- clean TiN(100) versus amorphous SiO2 with a surface OH density of 4.1 per nm², initial uptake of MoCl5 after the inhibitor bis(dimethylamino)dimethylsilane (100 Pa; a full layer wherever it stays), precursor supplied at 10 Pa: transition-state theory on rev-vdW-DF2//r2SCAN+rVV10 (no better than guessing on published processes) (remark: this method missed its lab check on sticking probabilities; first steps on ideal surfaces, not a film's selectivity; one patch of a glass that a learned potential made; the slab has a lower form; this approach missed its lab check on selectivity) log10(rate on TiN(100) / rate on SiO2) at 250 °C 9.2